Computed values

formula & case & functional & effective coordination number of Ge & mean bond length of Ge [Å] & effective coordination number of Zr & mean bond length of Zr [Å] & effective coordination number of O & mean bond length of O [Å] \\
\hline
ZrO2 + 6.25 at.% Ge (cation basis), orthorhombic Pbca, antipolar & ε_xx = ε_yy = +2% referred to the polar phase's (111) plane, this phase's own lowest-energy orientation, one SQS realization, Zr30Ge2O64 & r2SCAN+rVV10 & 5.2 & 1.914 & 6.7 & 2.159 & 3.3 & 2.136 \\